DFT results

PBEsol with the coupling to phonons predicts that BiPd$_{2}$Mg$_{3}$ in No. 123 has a Sommerfeld coefficient of 8.57 mJ/(mol K²). PBEsol with the coupling to phonons gives Zr6N in P-31m a Sommerfeld coefficient of 35.12 mJ/(mol K²). PBEsol with the coupling to phonons predicts that Pb$_{4}$AsSe$_{3}$ in No. 166 has a Sommerfeld coefficient of 16.68 mJ/(mol K²). PBEsol with the coupling to phonons gives Sr2Ge2Bi in Cmmm a Sommerfeld coefficient of 7.88 mJ/(mol K²).